Simulation summary

Calculations on a sheet of GeSSe with DFT-PBE (remark: doubtful) yield an EA of 5.55 eV.

Calculations on Si substituting for Bi in a sheet of BiTeI (under +0.75% of biaxial strain in its plane, 25% Si) with DFT-HSE06 (remark: doubtful) yield an EA of 4.85 eV.